In-Ga-Zn oxide (amorphous, 5:1:3 metal atomic ratio), O vacancy holding one H (charge 0; as H on metal; the missing O was bonded to 2 In and 2 Zn; nearest metals Zn at 2.0 Å, In at 2.1 Å, In at 2.1 Å, Zn at 3.2 Å and Zn at 3.5 Å); r²SCAN (remark: not checked against measurements; a learned potential made the glass; it may ionize in a larger cell; this form is never the stable one in HSE06); rms EPR linewidth ΔB_rms (whole pattern, In, Ga and H hyperfine structure) 354.2 mT; square root of the second central moment of the full EPR spectrum due to In, Ga and H hyperfine interactions without the nucleus contributing most 120.1 mT; normalized participation ratio of the spin density (~170-atom cell) 0.055
underdense amorphous InGaZnO4 of density 5.53 g/cm³, O vacancy holding one H (charge 0; as H on metal; the missing O was bonded to 2 In, 1 Ga and 1 Zn; nearest metals Ga at 1.8 Å, In at 2.0 Å, In at 2.5 Å, Zn at 2.6 Å and In at 3.2 Å); r²SCAN (remark: not checked against measurements; a learned potential made the glass; this form is never the stable one in HSE06); rms EPR linewidth ΔB_rms (whole pattern, In, Ga and H hyperfine structure) 438.0 mT; square root of the second central moment of the full EPR spectrum due to In, Ga and H hyperfine interactions without the nucleus contributing most 13.0 mT; normalized participation ratio of the spin density (~170-atom cell) 0.041
amorphous indium-gallium oxide (1:2 In:Ga), O vacancy holding one H (charge 0; as H on metal; the missing O was bonded to 1 In and 2 Ga; nearest metals Ga at 1.7 Å, Ga at 1.9 Å, Ga at 3.0 Å, Ga at 3.2 Å and In at 3.3 Å); r²SCAN (remark: not checked against measurements; a learned potential made the glass; it may ionize in a larger cell; this form is never the stable one in HSE06); rms EPR linewidth ΔB_rms (whole pattern, In, Ga and H hyperfine structure) 282.0 mT; square root of the second central moment of the full EPR spectrum due to In, Ga and H hyperfine interactions without the nucleus contributing most 50.4 mT; normalized participation ratio of the spin density (~180-atom cell) 0.056
In-Ga-Zn oxide (amorphous, 1:2:1 metal atomic ratio), O vacancy (charge +1; the missing O was bonded to 3 Ga; nearest metals Ga at 1.8 Å, Ga at 1.9 Å, Ga at 2.2 Å, Zn at 2.8 Å and Ga at 3.5 Å); LAK on r2SCAN geometries (remark: not checked against measurements; a learned potential made the glass; this form is never the stable one in HSE06); rms EPR linewidth ΔB_rms (whole pattern, In, Ga and H hyperfine structure) 109.3 mT; square root of the second central moment of the full EPR spectrum due to In, Ga and H hyperfine interactions without the nucleus contributing most 8.1 mT; normalized participation ratio of the spin density (~170-atom cell) 0.031